With DFT-PBEsol, we obtain for ThCo2Ge2 (space group #129) (collinear AFM, moments changing sign from one (110) plane to the next) a density of 10.30 g/cm³ and a mean distance to the nearest neighbour of 2.512 Å.
With DFT-PBE, we obtain for ordered Mg0.2Cd0.2Zn0.6S (space group #160) a density of 3.752 g/cm³, a mean distance to the nearest neighbour of 2.389 Å, a lattice constant a of 3.944 Å, a lattice constant c of 48.62 Å and a mean distance from the S site to its 4 nearest neighbours of 2.422 Å.
Calculations on HfTaSi2 (space group #59) with DFT-PBE yield a density of 10.23 g/cm³, a mean distance to the nearest neighbour of 2.634 Å, a lattice constant a of 3.703 Å, a lattice constant b of 7.503 Å, a lattice constant c of 4.855 Å and a mean distance from the Ta site to its 10 nearest neighbours of 2.818 Å.
With DFT-PBEsol, we obtain for Al4PbSi (space group #160) a density of 4.635 g/cm³, a mean distance to the nearest neighbour of 2.666 Å, a lattice constant c of 23.18 Å and a mean distance from the Al site to its first shell of neighbours of 2.828 Å.